Computed values

Hf3N2 [R-3c] was studied in r2SCAN, where its density equals 13.63 g/cc, its ⟨dNN⟩ equals 2.230 angstrom, its length of lattice vector a equals 5.556 angstrom, its unit-cell parameter c equals 15.41 angstrom and its ⟨dNN⟩ (Hf site, 4-fold coordination) equals 2.247 angstrom.
Within HSE06, NiSr3O4 [Pm-3m] (remark: not the ground state) is found to have a density of 5.207 g/cc, a ⟨dNN⟩ of 2.486 angstrom, a length of lattice vector a of 4.972 angstrom and a ⟨dNN⟩ (Ni site, 6-fold coordination) of 2.486 angstrom.
Within r2SCAN, Ta2Ba3O3S4 [P6_3] is found to have a density of 5.636 g/cc, a ⟨dNN⟩ of 2.322 angstrom, a length of lattice vector a of 10.58 angstrom, a unit-cell parameter c of 5.779 angstrom and a mean first-shell distance ⟨R⟩ for the Ta site of 2.321 angstrom.
Within HSE06, BaAu2GeS2Se2 [P21212] is found to have a density of 6.297 g/cc, a ⟨dNN⟩ of 2.424 angstrom, a length of lattice vector a of 8.105 angstrom, a cell length b of 8.238 angstrom, a unit-cell parameter c of 6.524 angstrom and a ⟨dNN⟩ (Ba site, 6-fold coordination) of 3.410 angstrom.
Within PBEsol, Ru3Zn2Sn [P-3m1] is found to have a density of 10.72 g/cc, a ⟨dNN⟩ of 2.593 angstrom, a length of lattice vector a of 4.312 angstrom, a unit-cell parameter c of 5.317 angstrom and a mean first-shell distance ⟨R⟩ for the Ru site of 2.789 angstrom.
Within PBEsol, CsBrI6 [C2/m] is found to have a density of 4.399 g/cc, a ⟨dNN⟩ of 2.943 angstrom, a length of lattice vector a of 9.247 angstrom, a cell length b of 11.51 angstrom, a unit-cell parameter c of 7.375 angstrom and a lattice parameter β (conventional cell) of 110.4 deg.
PSe2 [R-3m] was studied in r2SCAN+D3(BJ), where its density equals 4.922 g/cc, its ⟨dNN⟩ equals 2.483 angstrom, its length of lattice vector a equals 3.462 angstrom, its unit-cell parameter c equals 36.84 angstrom and its ⟨dNN⟩ (P site, 6-fold coordination) equals 2.483 angstrom.
Within HSE06, Au2NaRb3P2 [Pm] is found to have a density of 5.066 g/cc, a ⟨dNN⟩ of 2.852 angstrom, a length of lattice vector a of 6.211 angstrom, a cell length b of 6.245 angstrom, a unit-cell parameter c of 6.425 angstrom and a lattice parameter β (conventional cell) of 104.7 deg.